Calculations on ZrSi2O6 (space group P-31m) with r²SCAN yield a rigidity modulus of 151 GPa and a Young's modulus (Y) of 381 GPa.